{"formula": "Al8C3N4", "sg": "#166", "xc": "r2SCAN", "compliances at 0 K (S11 + S12) [1/TPa]": 2.25, "compliances at 0 K (S13) [1/TPa]": -0.39, "compliances at 0 K (S33) [1/TPa]": 2.63}